{"formula": "InGa3Se4", "sg": "P3m1", "case": "neutral vacancy on the Se sublattice (VSe) (site 4 of 4), 32-atom cell, chemical potentials of the pure elements", "xc": "SevenNet-l3i5+D3(BJ) (machine-learned potential)", "formation enthalpy [eV]": 1.53}
{"formula": "tetragonal PdS", "case": "neutral vacancy on the Pd sublattice (VPd) (site 2 of 3), 32-atom cell, Pd-rich growth conditions", "xc": "WC", "remark": "doubtful: it includes the strain energy of another functional's geometry", "formation enthalpy [eV]": 2.46}
{"formula": "In2CN", "sg": "R-3m", "case": "neutral vacancy on the C sublattice (VC), 28-atom cell, chemical potentials of the pure elements", "xc": "r2SCAN", "formation enthalpy [eV]": -3.29}
{"formula": "GeSi3", "sg": "P21/m", "case": "neutral Si interstitial, 32-atom cell, Ge-rich", "xc": "PBEsol", "remark": "doubtful: it includes the strain energy of another functional's geometry", "formation enthalpy [eV]": 2.62}
{"formula": "Mg7SeTe6", "sg": "R-3m", "case": "neutral vacancy on the Te sublattice (VTe) (site 2 of 3), 42-atom cell, chemical potentials of the pure elements", "xc": "PET-OMat-S (machine-learned potential)", "formation enthalpy [eV]": 2.74}
{"formula": "Si2GeSn", "sg": "P3m1", "case": "neutral Si antisite on the Sn site (SiSn), 36-atom cell, chemical potentials of the pure elements", "xc": "MACE-MPA-0 (machine-learned potential)", "formation enthalpy [eV]": -0.34}
{"formula": "TiSiC2", "sg": "P3m1", "case": "neutral vacancy on the C sublattice (VC) (next to 3 Si and 1 Ti), -1.5% biaxial epitaxial strain on (0001) (ordered-phase indexing), 32-atom simulation cell, elemental phases as reference", "xc": "PBEsol", "formation enthalpy [eV]": 1.82}
{"formula": "Au2SnS3", "sg": "Cc", "case": "neutral S antisite on the Au site (SAu) (site 1 of 2), 36-atom cell, chemical potentials of the pure elements", "xc": "PBE", "formation enthalpy [eV]": 1.37}
{"formula": "SnSi2Ge3", "sg": "I-4m2", "case": "neutral Sn vacancy, 30-atom cell, from the pure elements", "xc": "r2SCAN", "remark": "doubtful: it includes the strain energy of another functional's geometry", "formation enthalpy [eV]": 1.83}
{"formula": "WMo3S6Se2", "sg": "P3m1", "case": "neutral O interstitial, 36-atom cell, from the pure elements", "xc": "LDA", "remark": "doubtful: it includes the strain energy of another functional's geometry", "formation enthalpy [eV]": -0.79}
{"formula": "ScB7N8", "sg": "Cm", "case": "neutral vacancy on the N sublattice (VN) (site 5 of 8), 48-atom cell, chemical potentials of the pure elements", "xc": "rev-vdW-DF2", "formation enthalpy [eV]": 5.49}
{"formula": "Nb2CN", "sg": "Pmm2", "case": "neutral Nb vacancy (next to 4 C and 2 N), 32-atom cell, from the pure elements", "xc": "PBE", "formation enthalpy [eV]": 4.30}
{"formula": "WRe3B8", "sg": "Cm", "case": "neutral vacancy on the Re sublattice (VRe) (site 1 of 2), 24-atom cell, chemical potentials of the pure elements", "xc": "MACE-MPA-0 (machine-learned potential)", "formation enthalpy [eV]": 4.33}
{"formula": "TaNb3S4Se4", "sg": "P3m1", "case": "neutral vacancy on the Nb sublattice (VNb) (site 1 of 3), 36-atom cell, chemical potentials of the pure elements", "xc": "rev-vdW-DF2", "remark": "doubtful: it includes the strain energy of another functional's geometry", "formation enthalpy [eV]": 5.48}
{"formula": "2H-MoSe2", "sg": "P6_3/mmc", "case": "neutral vacancy on the Se sublattice (VSe), 24-atom cell, Mo-rich growth conditions", "xc": "rev-vdW-DF2", "remark": "doubtful: it includes the strain energy of another functional's geometry", "formation enthalpy [eV]": 1.88}
{"formula": "tetragonal AgGaS2", "case": "neutral vacancy on the Ag sublattice (VAg), 32-atom cell, chemical potentials of the pure elements", "xc": "r2SCAN", "formation enthalpy [eV]": 1.19}